Simulation summary

We ran SG4 on the point defect Ag_Li (next to 6 Cl) in ordered LiCl0.75Br0.25 in No. 221 (sublattice concentration 1/16) and found that its energy of substitution is 2.93 eV.
We ran r²SCAN on Cd2YAg in Imm2 and found that its θD from the mean sound velocity is 208.1 K.
We ran GGA-PBEsol on Li4Bi4Se3S in No. 8 and found that its ΔE_mix vs. P21/m LiBiS and P21/m LiBiSe is -0.765 meV atom⁻¹.
When a neutral W-on-Se antisite (site 2 of 3) in WSn3S5Se3 in Cm (24-atom cell) is calculated with GGA-PBEsol, the electronic DOS in a window of about ±0.4 eV centered on the Fermi energy is 0.492 states/eV per atom.
We ran HISS on Tl substituting for In in In2Ga3AlSb6 in P-4m2 (25% Tl) and found that its theoretical largest energy gap near the Fermi level is 0.878 eV and its theoretical HOMO-LUMO energy gap ΔEHL is 0.878 eV.
When L21 MnRh2Al is calculated with SOGGA, the electronic DOS in a window of about ±0.4 eV centered on the Fermi energy is 0.572 states/eV per atom, the spin polarisation in the vicinity of the Fermi level is 79.99 %, the largest atomic spin magnetic moment is 3.355 Bohr magnetons, the magnetocrystalline anisotropy per atom (positive favours an easy axis over an easy plane) is 0.000 meV atom⁻¹, the magnetocrystalline anisotropy constant K (K > 0 for an easy axis) is 0.000 MJ/m³ and the orbital moment m_orb of the most strongly magnetic element is 0.028 Bohr magnetons.
When Hf4Ta4Mn3Ru5 in No. 215 is calculated with GGA-PBEsol, the volume per atom is 15.4 Å3/atom.
We ran GGA-PBEsol on the point defect P_S in GeS in No. 160 (sublattice concentration 1/16) and found that its theoretical HOMO-LUMO energy gap ΔEHL is 0.000 eV.
We ran BEEF-vdW on the point defect Ru_Fe in L12 FePd3 (sublattice concentration 1/8) (remark: doubtful: it includes the strain energy of another functional's geometry) and found that its energy of substitution is 1.07 eV.
We ran BEEF-vdW on HfAuIn(11-20) surface in No. 187 (11.7 Å thick film) and found that its electronic DOS in a window of about ±0.2 eV centered on the Fermi energy is 0.765 states/eV per atom.
We ran LAK on CsRb2TaS2Se2 in Fmm2 and found that its hole conductivity effective mass (directional harmonic mean) is 1.630 m0.
When a neutral Se interstitial in SrCuMnSe3 in Cmcm (36-atom cell) is calculated with HSE, the total magnetic moment per cell is 24 Bohr magnetons and the largest atomic spin magnetic moment is 4.439 Bohr magnetons.
We ran optB88-vdW on the point defect Ti_Zr in HfZrAsP in No. 186 (sublattice concentration 1/8) and found that its electronic DOS in a window of about ±0.4 eV centered on the Fermi energy is 0.294 states/eV per atom.
We ran PBEsol+DMFT on ScNb2O6(001) surface in No. 14 (5.7 Å thick film) and found that its largest paramagnetic-state d-shell local moment at long times is 0.166 Bohr magnetons, its highest instantaneous on-site magnetic moment of the d electrons is 1.419 Bohr magnetons and its m*/m_band is 1.202.
We ran GGA-PBEsol on the (010) surface of RuRh2Co2Al5 in Cm (4.1 Å film) and found that its work function is 4.73 eV.
We ran GGA-PBEsol on Hf5N4(101) surface in No. 87 (11.5 Å thick film) and found that its electronic DOS in a window of about ±0.2 eV centered on the Fermi energy is 0.459 states/eV per atom.
We ran MS-PBEl on AgIn in No. 11 and found that its theoretical bandgap is 0.00 eV.
We ran BEEF-vdW on Sc5Cu4Al in P4/mmm and found that its theoretical bandgap is 0.00 eV.
When the point defect Sc_Br× in a sheet of ScOBr (simulation box of 24 atoms) is calculated with GGA-PBEsol, the theoretical largest energy gap near the Fermi level is 1.891 eV and the theoretical HOMO-LUMO energy gap ΔEHL is 0.000 eV.
We ran rVV10 on ZrSi3S8 in No. 164 and found that its elastic constant C44 is 9.11 GPa, its maximum zone-centre vibrational frequency of the computational cell is 480.6 1/cm and its VRH Poisson's ratio is 0.265.
When Hg5S2Se2Te(100) surface in No. 119 (4.3 Å thick film) is calculated with HSE, the theoretical bandgap is 1.59 eV.
When the (100) surface of CdTe in Pmmn (11.5 Å film) is calculated with HSE, the theoretical lowest direct bandgap is 2.123 eV. In experiments on bulk CdTe (β, F-43m), the band gap is 1.44 eV (300 K).
We ran GGA-PBEsol on YHOSe in P21/m and found that its bulk modulus B is 66 GPa.
When Ta3Nb2Au(101) surface in No. 123 (12.6 Å thick film) is calculated with r2SCAN+SOC, the electronic DOS in a window of about ±0.2 eV centered on the Fermi energy is 0.933 states/eV per atom.